First-principles data

Calculations on WInCl6 (space group F-43m) with DFT (PBEsol) yield a formation energy from the elements of -0.90 eV per atom.
With hybrid DFT (HSE06), we obtain for Na3Ga (space group P4/mmm) a formation energy from the elements of 0.06 eV per atom.